First-principles data

Q: What does DFT-r2SCAN give for Mn22PdB6 (Fm-3m, #225)?
A: The bulk modulus is 105 GPa.

Q: What does r²SCAN+rVV10 give for HfSe2 (R-3m, #166) (nonmagnetic calculation)?
A: The formation energy is -1.54 eV per atom.